Calculated properties

We ran PBE on ordered Hf0.5Zr0.5O2 (100) (Pmmn) (3.6 Å film) and found that its ionization energy is 6.1 eV.